At the DFT (PBE) level, Ga3PAs2 (space group I-4m2) shows a Hill-averaged shear modulus GH of 43.95 GPa, a Young's modulus (Voigt–Reuss–Hill average) of 107.8 GPa, a C11 of 131.6 GPa, a C12 of 20.59 GPa and a C13 of 44.86 GPa.
At the PET-OMat-S (machine-learned potential) level, Ti3Si3N8 (space group R3, no. 146) shows a Hill-averaged shear modulus GH of 55.89 GPa, a Young's modulus (Voigt–Reuss–Hill average) of 153.1 GPa, a C11 of 271.5 GPa, a C12 of 133.8 GPa, a C13 of 165.7 GPa and a C33 of 301.9 GPa.
At the PBE+D4 level, wurtzite CuCl (space group P63mc) (-1% uniaxial strain along [11-20]) shows a theoretical band gap of 0.37 eV. Experiment gives unstrained CuCl (sphalerite, F-43m) a band gap of 3.4 eV (4.2 K, direct).
According to DFT (PBE), MnPr2TbB7 (space group Cmcm, no. 63) has a cell parameter a of 3.525 Å, a length of lattice vector b of 16.49 Å and a unit-cell edge length c of 9.436 Å.
According to DFT (r2SCAN), Ti4Mo4C5 (space group Cm) (+2% biaxial strain in the (010) plane, other dimensions held) has a DOS within ~0.4 eV of EF of 0.512 states/eV per atom, an energy difference ΔE with respect to the unstrained lattice of 15.64 meV atom⁻¹ and a ⟨σ∥⟩ (tension positive) of 9.939 GPa.
According to revTPSS, PbLi2TeO6 (space group R3, no. 146) (remark: doubtful) has a hole eff. mass (directional harmonic avg.) of 2.314 m0.
At the DFT (PBEsol) level, HfZr3Mo2N6 (space group P-3m1) shows a V/N of 11.3 Å³/atom.
According to DFT (PBE), CuCo (space group P63/mmc, no. 194) has a DOS within ~0.4 eV of EF of 0.974 states/eV per atom, a spin polarization P close to the Fermi level of -63.19 % and a maximum spin magnetic moment on a single atom of 1.595 μB.
According to DFT (PBE), MoW2N3 (space group P-6m2, no. 187) (under biaxial strain of -2% in the (0001) plane) has a V/N of 10.1 Å³/atom.
At the DFT (PBEsol) level, L12 Ni3Mn (space group Pm-3m) (remark: without LO-TO splitting) shows a maximum zone-center phonon frequency (no LO-TO splitting) of 299 cm⁻¹.
According to DFT (PBEsol), HgZnS2 (space group R3m) (-2.4% biaxial strain in the (11-20) plane) has a V/N of 21.7 Å³/atom.
At the DFT (PBEsol) level, Al2BiLaO6 (space group R32, no. 155) shows a formation enthalpy of -2.83 eV per atom.
At the DFT (PBE) level, VTi4CN4 (space group R3m, no. 160) (+1% uniaxial deformation along [0001]) shows an avg. transverse strain εT of -0.242 %.
According to DFT (PBE), ordered GaP0.5As0.25Sb0.25 (space group Amm2, no. 38) (+3% uniaxial deformation along [100]) has a V/N of 24.1 Å³/atom.
At the MACE-MPA-0 (machine-learned potential) level, HgPbSSe (space group P4/mmm, no. 123) shows a C44 of 14.88 GPa, a νH of 0.304, a longitudinal sound speed in the polycrystalline material of 2.900 km/s, a transverse sound velocity vt of the polycrystalline aggregate of 1.538 km/s and a Debye temperature from elastic constants of 172.5 K.
According to PET-OMAD-S (machine-learned potential), a sheet of ordered Hf0.5Zr0.5S2 (uniaxial strain of +2% in the sheet plane, transverse to the shortest primitive vector) has an energy difference ΔE with respect to the unstrained lattice of 3.234 meV atom⁻¹ and a uniaxial stress as force per unit width (positive for tension) of 1.361 N/m.